Simulation summary

NaCuF3 (space group P21/c) was studied in HSE, where its calculated Eg^dir equals 4.12 eV.